Computed values

With r²SCAN molecular dynamics, we obtain for the recoil ejection of Ru from the surface of Ru(0001), with a full layer of H in fcc hollows (kick along the outward normal to the Ru atom, which has 9 Ru-Ru and 3 Ru-H bonds to the surface and lies 1.04 Å below the highest atom, 1.01 nm² cell at 0 K, one trajectory after a recoil of 8.639 eV) an atomic-sphere magnetic moment of the Ru at t = 13.99 fs of 0.00 Bohr magnetons, an atomic-sphere magnetic moment of the Ru at t = 27.19 fs of 1.78 Bohr magnetons, an atomic-sphere magnetic moment of the Ru at t = 42.59 fs of 2.34 Bohr magnetons, an atomic-sphere magnetic moment of the Ru at t = 57.99 fs of 2.09 Bohr magnetons, an atomic-sphere magnetic moment of the Ru at t = 77.79 fs of 2.50 Bohr magnetons and an atomic-sphere magnetic moment of the Ru at t = 104.19 fs of 2.84 Bohr magnetons.